First-principles data

## tetragonal Cu$_{3}$Ag [P4/nmm], (001) facet
r²SCAN+rVV10 results
surface energy: 1.28 J/m2

## rhombohedral Zr$_{2}$Mn$_{3}$Ni [R$\bar{3}$m], (01$\bar{1}$5) facet
r²SCAN results
surface energy: 2.05 J/m2